* isolated C adatom on single-layer hexagonal BN: r2SCAN+rVV10 (remark: not checked against measurements; one such structure, met by chance) adsorption energy from the free atom, once it has entered or rearranged the surface -1.483 eV
* a single Cu adatom on Al(111) with Sn in a quarter of its top layer: r2SCAN+rVV10 (remark: this method missed its lab check on metal adatoms; the added element's arrangement is assumed; one such structure, met by chance) adsorption energy from the free atom, once it has entered or rearranged the surface -4.340 eV